Calculated properties

## Si(111) capped by a monolayer of H, one on each topmost Si, etch step (*Si)2SiF2 + H2O2(g) → (*Si)SiF2(OH) + *Si(OH) (H2O2 breaking the Si-Si back bond; once the site has reacted with 1 HF), 1.15 nm² cell
ωB97M-V//r2SCAN+rVV10 results
remark: not checked against measurements
reaction energy (from the separated reactants to the product): -4.93 eV

## reaction Ru(dmbd)(CO)* → Ru(CO)* + dmbd* on Ru(10-11), dmbd: 2,3-dimethylbutadiene
optB88-vdW//rev-vdW-DF2 results
remark: this method puts whole depositions too far uphill
reaction energy (each species adsorbed separately): -0.08 eV

## decomposition of surface-bound CH₃C(CH₃)NH₂ to surface-bound CH₃C(CH₃)NH and hydrogen adatom on Rh(111)
optB88-vdW//rev-vdW-DF2 results
remark: not checked against measurements
reaction energy (each species adsorbed separately): 0.02 eV

## bare Mo(110), reaction MoOCl4 → MoOCl3* + Cl* at a full inhibitor layer of butanal (bound by butanal → C4H7O* + ½ H2; 5.9 per nm²), less one molecule per cell,, 1.54 nm² cell
rev-vdW-DF2//r2SCAN+rVV10 results
remark: not checked against measurements; a product has no bond to the surface, and might desorb
reaction energy (from the separated reactants to the adsorbed products): -1.48 eV

## a-Al₂O₃ (7.2 OH/nm²), reaction ZnEt2 → ZnEt* + Et* (ZnEt2 = diethylzinc), 1.11 nm² cell
optB88-vdW//r2SCAN+rVV10 results
remark: not checked against measurements; one patch of a glass that a learned potential made; other bonds change too; the product is barely a minimum; the slab has a lower form
reaction energy (from the separated reactants to the adsorbed products): 0.21 eV

## elementary step Mo(NH₂)(CO)* → Mo(NH)(CO)* + H* on β-Mo₂N(001) (Mo/N termination)
rev-vdW-DF2 results
remark: this method puts whole depositions too far uphill
reaction energy (each species adsorbed separately): 0.02 eV

## the reaction Al(CH3CH(CH2)CH3)* → Al* + CH3CH(CH2)CH3* on Al-terminated Al3Ti(110)
rev-vdW-DF2 results
remark: this method puts whole depositions too far uphill
reaction energy (each species adsorbed separately): 0.52 eV

## silicon-rich amorphous SiN:H containing 13 at.% hydrogen (modeled as Si₅₂N₅₆H₁₆), reaction Si-Si + HF → Si-F + H-Si of one molecule with one Si-Si bond, at one 2.34 Å bond picked as typical, with the attacked Si bonded to 3 N and 1 Si, and the leaving Si to 3 N and 1 Si at angles of 94°, 101° and 129° to the bond
r2SCAN on r2SCAN+rVV10 geometries results
remark: the same calculation in r2SCAN+rVV10 missed its lab check on reaction energies; the glass is a bond-switching model; other bonds change too
reaction energy (from the free gas and the empty glass, negative if favourable): -0.41 eV

## H transfer from adsorbed CH₂N to the Ni/Si-terminated NiSi(010) surface (unit cell with b < a < c) to give HCN* and H*
RPBE//rev-vdW-DF2 results
remark: not checked against measurements
reaction energy (each species adsorbed separately): 0.02 eV

## bare (111) face of copper, reaction C4H10O3P* + H2 → BuPO3H2 + H* at a full inhibitor layer of butylphosphonic acid (bound by BuPO3H2 → PC4H10O3* + ½ H2; 5.4 per nm²), 1.48 nm² cell
r2SCAN+rVV10 results
remark: this method missed its lab check on layers' densities and losses
reaction energy (from the separated reactants to the adsorbed products): -0.24 eV
reaction energy (from the separated reactants to the separated products): 1.64 eV
desorption energy of the gaseous product: 1.88 eV

## elementary step C₂H₅* → CH₃* + CH₂* on Al₃Sc(111) with mixed Al/Sc termination
RPBE//rev-vdW-DF2 results
remark: not checked against measurements
reaction energy (each species adsorbed separately): -0.13 eV

## a-HfO₂ (6.7 OH/nm²), reaction Ru(tmm)(CO)3 → Ru(tmm)(CO)2* + CO (Ru(tmm)(CO)3 = tricarbonyl(trimethylenemethane)ruthenium) at a full inhibitor layer of (dimethylamino)trimethylsilane (bound by SiMe3(NMe2) + H* → SiC3H9* + C2H7N; 2.5 per nm²), 1.19 nm² cell
ωB97M-V//r2SCAN+rVV10 results
remark: not checked against measurements; one patch of a glass that a learned potential made; the separated products may be too high
reaction energy (from the separated reactants to the separated products): 1.30 eV

## reaction Ir(cod)(Cp)* + O* → Ir(cod)* + cyclo[CH(O)CHCHCHCH]* on Ir(211), cod: 1,5-cyclooctadiene
r2SCAN+rVV10//rev-vdW-DF2 results
remark: this method puts whole depositions too far uphill
reaction energy (each species adsorbed separately): -3.11 eV

## amorphous Si₃N₄ slab terminated by F (4.3 per nm²) and NH (4.3 per nm²), reaction F* + MoCl5 → Cl* + MoFCl4, 1.16 nm² cell
r2SCAN+rVV10 results
remark: not checked against measurements; its edge-sharing tetrahedra may be unusually reactive; one patch of a glass that a learned potential made; the slab has a lower form
reaction energy (from the separated reactants to the adsorbed products): -0.08 eV
reaction energy (from the separated reactants to the separated products): 0.48 eV
desorption energy of the gaseous product: 0.57 eV

## the reaction AlH2(CH3CH(CH3)O)* → AlH(CH3CH(CH3)O)* + H* on Al-terminated γ-TiAl(110)
r2SCAN+rVV10//rev-vdW-DF2 results
remark: this method puts whole depositions too far uphill; the slab's lower magnetic state isn't used
reaction energy (each species adsorbed separately): -0.48 eV

## otherwise H-covered Ge(001)-2×1, reaction SiH2Cl* → SiH* + HCl(g) (elimination from an adsorbed fragment; the group's Cl leaves with one of its own H atoms) at the two atoms of one dimer (Ge-SiH2Cl and Ge-H), 2.56 nm² cell
ωB97M-V//r2SCAN+rVV10 with a CCSD(T) cluster correction results
remark: not checked against measurements
reaction energy (to the separated products): 2.78 eV
reaction energy (to the adsorbed products, before desorption): 2.56 eV
desorption energy of the gaseous product: 0.23 eV

## amorphous SiO2 with 4.1 OH per nm², reaction O-H* + Si(OH)(OtBu)3 → O-Si(OH)(OtBu)2* + tBuOH (Si(OH)(OtBu)3 = tris(tert-butoxy)(hydroxy)silane), 1.45 nm² cell
r2SCAN+rVV10 results
remark: not checked against measurements; one patch of a glass that a learned potential made; the slab has a lower form
reaction energy (from the separated reactants to the adsorbed products): -1.56 eV
reaction energy (from the separated reactants to the separated products): -1.13 eV
desorption energy of the gaseous product: 0.43 eV

## ligand dissociation step *Al(CH₃CH(CH₂)CH₃)3 → *Al(CH₃CH(CH₂)CH₃)2 + *CH₃CH(CH₂)CH₃ over the Al–Ir-terminated IrAl (110) facet
rev-vdW-DF2 results
remark: this method puts whole depositions too far uphill
reaction energy (each species adsorbed separately): -1.04 eV

## the reaction C2H4* → 2 CH2* on Mo/Si-terminated tetragonal MoSi2(110)
r2SCAN+rVV10//rev-vdW-DF2 results
remark: not checked against measurements
reaction energy (each species adsorbed separately): 0.01 eV

## bare (111) face of platinum, reaction Ru(tmm)(CO)3 → C7H5O3Ru* + H* (by C-H scission; Ru(tmm)(CO)3 = tricarbonyl(trimethylenemethane)ruthenium) at a full inhibitor layer of butanethiol (bound by BuSH → C4H9S* + ½ H2; 5.4 per nm²), less one molecule per cell,, 1.67 nm² cell
rev-vdW-DF2//r2SCAN+rVV10 results
remark: not checked against measurements
reaction energy (from the separated reactants to the adsorbed products): 0.66 eV

## amorphous InGaZnO₄ network, reaction In-O + H2O → In-OH + H-O of one molecule with one In-O bond, at one 2.12 Å bond picked for a low transition state, with the attacked In bonded to 6 O, and the leaving O to 1 Zn and 2 In at angles of 116° and 138° to the bond
PBE0-D3(BJ) on r2SCAN+rVV10 geometries results
remark: the same calculation in r2SCAN+rVV10 missed its lab check on reaction energies; a learned potential made the glass; other bonds change too; the search is unsure in glasses with a metal; the attacked bond doesn't fully break
reaction energy (from the free gas and the empty glass, negative if favourable): -0.39 eV

## amorphous WO₃ with 4.1 OH/nm² (model of the native oxide on W), reaction OH* + EtOH → OEt* + H2O (EtOH = ethanol), 1.46 nm² cell
ωB97M-V//r2SCAN+rVV10 results
remark: not checked against measurements; one patch of a glass that a learned potential made; the gaseous product is hardly bound there
reaction energy (from the separated reactants to the adsorbed products): 0.01 eV

## SiI₂CH₂CHCH₂* → CH₂CHCH₂* + SiI₂* over the Si-terminated (011) facet of RhSi (MnP-type structure, b < a < c)
RPBE//rev-vdW-DF2 results
remark: not checked against measurements
reaction energy (each species adsorbed separately): -0.22 eV

## reaction Ti(CH3CH(CH3)O)3(NH)* → Ti(CH3CH(CH3)OH)(CH3CH(CH3)O)2N* on N/Ti-terminated TiN(100)
RPBE//rev-vdW-DF2 results
remark: this method puts whole depositions too far uphill
reaction energy (each species adsorbed separately): 1.20 eV